{"compound": "calcium zirconium sulfide", "space_group": "R32, #155", "method": "PET-MAD-S 1.6+D3(BJ) (machine-learned potential)", "G_VRH [GPa]": 27.18, "VRH Young's modulus [GPa]": 72.47, "elastic stiffness c11 [GPa]": 101.8, "elastic stiffness c12 [GPa]": 58.80, "elastic stiffness c13 [GPa]": 55.11, "elastic stiffness c33 [GPa]": 109.9}